formula, functional, remark, segregation energy from the energetically most favorable site in bulk rhodium (negative if exothermic) [eV]
migration of Si atoms along the symmetric Σ7 [1̄11] tilt grain boundary on the (321) plane in fcc Rh, RPBE, the same calculation in r2SCAN missed its lab check, -0.84